compound	symmetry	functional	result	experiment
LiSbP2Se6	P21	r2SCAN+rVV10	average volume per atom 24.9 Å³/atom	-
tin disulfide	Fd-3m	r2SCAN+rVV10	total magnetic moment per atom 0.00 μB/atom	-
NaScTi2O6	Pmn21	HSE06	computed band gap 4.30 eV	-
CaZrO3	R3c	r2SCAN	hydrostatic piezoelectric charge coefficient 6.3 pC/N; minimum principal converse piezoelectric coefficient d with the field along the polar axis -2.8 pC/N; max. piezoelectric shear coefficient d_shear 16.7 pC/N; maximum thickness-shear mode (TSM) coupling k² 9.5 %	-
cubic spinel zinc indium sulfide	-	r2SCAN	total magnetic moment per atom 0.00 μB/atom	-
TaBiBa2O6	R-3	HSE06	formation energy from the elements -2.57 eV atom⁻¹	-
Mg5SrSbAs3	P3m1	HSE06	computed band gap 1.42 eV	-
AlNb2	P-3m1	r2SCANh	total magnetic moment per atom 0.00 μB/atom	-
KNbO3	Pm-3m	r2SCAN	density ρ 4.68 g/cc; E_compound − E_competing phases 9 meV/atom; energy of cohesion 5.93 eV atom⁻¹	density = 4.634 g/cm³ (cubic perovskite, calculated from crystal structure)
PdRb2H4	I4/mmm	r2SCAN+rVV10	formation energy from the elements -0.33 eV atom⁻¹	-
SnHg3F6	P21/c	HSE06	computed band gap 3.41 eV	-
sodium tetrafluoroaluminate	C2/m	r2SCAN	computed band gap 7.39 eV	-